Calculated properties

| Formula | Space group | System | Method | Remark | Result |
|---|---|---|---|---|---|
| Co$_4$Ni$_5$ | I4/mmm, no. 139 | (100) facet, 14.7 Å film | SOGGA | - | D(E) averaged from about 0.2 eV below to about 0.2 eV above E$_F$ 1.185 states/eV per atom; spin polarization near E$_F$ -71.99 %; maximum local spin moment 1.911 μ_B |
| NbCo2Ga | Fm-3m | - | DFT-HSE06 | - | D(E) averaged from about 0.2 eV below to about 0.2 eV above E$_F$ 0.234 states/eV per atom; spin polarization near E$_F$ 1.60 %; maximum local spin moment 1.398 μ_B |
| Ta$_3$W$_2$Mo$_2$ | P-1, no. 2 | (100) facet, 8.1 Å film | DFT-PBEsol | - | D(E) averaged from about 0.2 eV below to about 0.2 eV above E$_F$ 0.799 states/eV per atom |
| TiPd$_2$Sn | - | (110) film, about 9 Å thick | DFT-r2SCAN | - | D(E) averaged from about 0.2 eV below to about 0.2 eV above E$_F$ 0.824 states/eV per atom |
| Pu$_2$Rh$_2$In | P4/mbm, no. 127 | (100) facet, 3.7 Å film | optB86b-vdW+SOC | - | D(E) averaged from about 0.2 eV below to about 0.2 eV above E$_F$ 2.926 states/eV per atom; maximum local spin moment 4.726 μ_B; magnitude of the largest atomic orbital magnetic moment 2.949 μ_B |
| LaFe$_2$Si | - | (11-20) film, about 8 Å thick (on the ordered crystal's own axes), with Os for the outermost Fe | MS1 | - | D(E) averaged from about 0.2 eV below to about 0.2 eV above E$_F$ 0.648 states/eV per atom; spin polarization near E$_F$ 1.43 %; maximum local spin moment 1.906 μ_B |
| TaPtZn$_2$ | P4mm, no. 99 | (110) facet, 6.0 Å film | HSE03+SOC | - | D(E) averaged from about 0.2 eV below to about 0.2 eV above E$_F$ 0.417 states/eV per atom |
| La$_3$Mn$_2$N$_5$ | Immm, no. 71 | - | DFT-HSE06 | not the ground state | D(E) averaged from about 0.2 eV below to about 0.2 eV above E$_F$ 0.207 states/eV per atom; spin polarization near E$_F$ -82.58 %; maximum local spin moment 3.116 μ_B |
| Hf$_2$TaRu | P4/mmm, no. 123 | - | rVV10 | - | D(E) averaged from about 0.2 eV below to about 0.2 eV above E$_F$ 0.883 states/eV per atom; average Fermi velocity 4.395 10⁵ m/s |
| Y5NiSe4 | I4/m | - | HLE17 | - | D(E) averaged from about 0.2 eV below to about 0.2 eV above E$_F$ 0.747 states/eV per atom |
| Y4ScAg5 | P4/mmm | - | DFT-r2SCAN | - | D(E) averaged from about 0.2 eV below to about 0.2 eV above E$_F$ 0.602 states/eV per atom |
| ordered ZrSe$_{1.5}$Te$_{0.5}$ | C2/m, no. 12 | sheet, 2 layers | vdW-DF-C09 | - | D(E) averaged from about 0.2 eV below to about 0.2 eV above E$_F$ 0.099 states/eV per atom |
| IrB | Cmcm, no. 63 | (100) facet, 6.0 Å film | DFT-HSE06 | - | D(E) averaged from about 0.2 eV below to about 0.2 eV above E$_F$ 0.247 states/eV per atom |
| LaCu$_2$SnSb | P4/nmm, no. 129 | - | r²SCAN+SOC | - | D(E) averaged from about 0.2 eV below to about 0.2 eV above E$_F$ 0.110 states/eV per atom |
| YAl | Pm-3m | - | DFT-r2SCAN | - | D(E) averaged from about 0.2 eV below to about 0.2 eV above E$_F$ 0.329 states/eV per atom; average Fermi velocity 6.075 10⁵ m/s |
| Sc3MnC3 (001) surface | Cmcm, orthorhombic | d_slab = 9.3 Å | DFT-HSE06 | - | D(E) averaged from about 0.2 eV below to about 0.2 eV above E$_F$ 0.345 states/eV per atom |